{"compound": "triclinic intermetallic Cu₅Au₄Ga", "space_group": "P1̄", "method": "r2SCAN", "modulus of rigidity [GPa]": 31.4, "modulus of elasticity in tension [GPa]": 88.1, "Poisson's ratio": 0.40, "crystal density [g/cm³]": 13.6, "B [GPa]": 150, "Ranganathan–Ostoja-Starzewski anisotropy index": 1.6}
{"compound": "tetragonal intermetallic YAu₂Ga₂", "space_group": "P4/nmm", "method": "r2SCAN", "formation enthalpy [eV per atom]": -0.67}
{"compound": "monoclinic intermetallic LaRhIn", "space_group": "P2₁/m", "method": "r2SCAN", "theoretical band gap [eV]": 0.00}
{"compound": "tetragonal intermetallic TiCrRh₆", "space_group": "P4/mmm", "method": "r2SCAN", "formation enthalpy [eV per atom]": -0.40}